Calculated properties

Calculations on the reaction H(g) + NH2* → NH* + H2(g) (abstraction by a radical) at a surface C atom at a step's edge on otherwise hydrogen-covered (0001) face of 4H-SiC with bilayer steps (H adsorbed on a neighbouring C atom, 2.62 nm² slab cell) with transition-state theory on RPBE//r²SCAN+rVV10 (remark: r2SCAN+rVV10 missed its lab check on barriers) yield a log10 of the rate of crossing the barrier in s⁻¹ (from the gas at 1 Torr, per free site, 1100 °C) of 5.2, a log10 of the rate of crossing the barrier in s⁻¹ (from the gas at 1 Torr, per free site, 1350 °C) of 5.2 and a log10 of the rate of crossing the barrier in s⁻¹ (from the gas at 1 Torr, per free site, 1600 °C) of 5.3.